Simulation summary

* Li3In2(PO4)3 (lithium indium phosphate) (R-3, rhombohedral), holes: HSE06 + SOC (remark: The holes are so heavy that they may hop rather than move in bands, which the calculation assumes) highest power factor over relaxation time (300 K) 5.8 ×10¹⁰ W/(m K² s), highest power factor over relaxation time (600 K) 6.2 ×10¹⁰ W/(m K² s), highest power factor over relaxation time (900 K) 6.6 ×10¹⁰ W/(m K² s)
* Ag2GeTe2Se (Cmc2_1, orthorhombic), n-type carriers: HSE06 + SOC highest power factor over relaxation time (300 K) 6.3 ×10¹⁰ W/(m K² s), highest power factor over relaxation time (600 K) 14 ×10¹⁰ W/(m K² s), highest power factor over relaxation time (900 K) 18 ×10¹⁰ W/(m K² s)
* Ca3Ga2Ge4O14 (C2), holes: r2SCAN + SOC (remark: The holes are so heavy that they may hop rather than move in bands, which the calculation assumes) highest power factor over relaxation time (300 K) 6.1 ×10¹⁰ W/(m K² s), highest power factor over relaxation time (600 K) 4.9 ×10¹⁰ W/(m K² s), highest power factor over relaxation time (900 K) 5.0 ×10¹⁰ W/(m K² s)
* MgAl2H8 (magnesium alanate) (P-3m1, trigonal), n-type carriers: r2SCAN + SOC highest power factor over relaxation time (300 K) 9.6 ×10¹⁰ W/(m K² s), highest power factor over relaxation time (600 K) 25 ×10¹⁰ W/(m K² s), highest power factor over relaxation time (900 K) 47 ×10¹⁰ W/(m K² s)
* stannite copper cadmium germanium sulfide, n-type carriers: r2SCAN + SOC (remark: The undoped crystal's own electrons and holes change the coefficient by 10 μV/K or more up to 10¹⁸ per cm³ at 900 K, and the second set's often at heavier doping and lower temperature too. Those values hang on the gap, and on giving electrons and holes the same relaxation time. r2SCAN usually makes a gap too narrow. HSE06 gives these bands a gap of 1.60 eV) highest power factor over relaxation time (300 K) 2.0 ×10¹⁰ W/(m K² s), highest power factor over relaxation time (600 K) 7.9 ×10¹⁰ W/(m K² s), highest power factor over relaxation time (900 K) 17 ×10¹⁰ W/(m K² s)
* SnSCNF (Pnma, orthorhombic), n-type carriers: HSE06 + SOC highest power factor over relaxation time (300 K) 20 ×10¹⁰ W/(m K² s), highest power factor over relaxation time (600 K) 35 ×10¹⁰ W/(m K² s), highest power factor over relaxation time (900 K) 49 ×10¹⁰ W/(m K² s)
* TiIn3Y3S8 (R-3m, rhombohedral), holes: r2SCAN + SOC (remark: The undoped crystal's own electrons and holes change the coefficient by 10 μV/K or more up to 10¹⁹ per cm³ at 300 K, up to 10¹⁹ at 600 K and up to 10²⁰ at 900 K, and the second set's often at heavier doping and lower temperature too. Those values hang on the gap, and on giving electrons and holes the same relaxation time. r2SCAN usually makes a gap too narrow. HSE06 gives these bands a gap of 0.30 eV) highest power factor over relaxation time (with a coefficient of at least 100 microvolt per K, 300 K) 2.2 ×10¹⁰ W/(m K² s), highest power factor over relaxation time (with a coefficient of at least 100 microvolt per K, 600 K) 5.7 ×10¹⁰ W/(m K² s), highest power factor over relaxation time (with a coefficient of at least 100 microvolt per K, 900 K) 11 ×10¹⁰ W/(m K² s)
* AgAuCl4 (silver tetrachloroaurate) (C2/c, monoclinic), n-type carriers: r2SCAN + SOC (remark: The undoped crystal's own electrons and holes change the coefficient by 10 μV/K or more up to 10¹⁸ per cm³ at 600 K and up to 10¹⁹ at 900 K, and the second set's often at heavier doping and lower temperature too. Those values hang on the gap, and on giving electrons and holes the same relaxation time. r2SCAN usually makes a gap too narrow. HSE06 gives these bands a gap of 1.83 eV) highest power factor over relaxation time (300 K) 5.5 ×10¹⁰ W/(m K² s), highest power factor over relaxation time (600 K) 11 ×10¹⁰ W/(m K² s), highest power factor over relaxation time (900 K) 14 ×10¹⁰ W/(m K² s)
* LaBi (Fm-3m), electrons: HSE06 + SOC highest power factor over relaxation time (300 K) 1.6 ×10¹⁰ W/(m K² s), highest power factor over relaxation time (600 K) 6.5 ×10¹⁰ W/(m K² s), highest power factor over relaxation time (900 K) 14 ×10¹⁰ W/(m K² s)
* double perovskite ReSr2LiO6 (I4/m, tetragonal), holes: r2SCAN + SOC highest power factor over relaxation time (300 K) 32 ×10¹⁰ W/(m K² s), highest power factor over relaxation time (600 K) 46 ×10¹⁰ W/(m K² s), highest power factor over relaxation time (900 K) 50 ×10¹⁰ W/(m K² s)
* NbInBa4O8 (Cmmm, orthorhombic), holes: r2SCAN + SOC highest power factor over relaxation time (300 K) 16 ×10¹⁰ W/(m K² s), highest power factor over relaxation time (600 K) 28 ×10¹⁰ W/(m K² s), highest power factor over relaxation time (900 K) 32 ×10¹⁰ W/(m K² s)
* Au2O3 (Fdd2), electrons: r2SCAN + SOC (remark: The undoped crystal's own electrons and holes change the coefficient by 10 μV/K or more up to 10¹⁸ per cm³ at 900 K, and the second set's often at heavier doping and lower temperature too. Those values hang on the gap, and on giving electrons and holes the same relaxation time. r2SCAN usually makes a gap too narrow. HSE06 gives these bands a gap of 2.47 eV) highest power factor over relaxation time (300 K) 11 ×10¹⁰ W/(m K² s), highest power factor over relaxation time (600 K) 29 ×10¹⁰ W/(m K² s), highest power factor over relaxation time (900 K) 39 ×10¹⁰ W/(m K² s)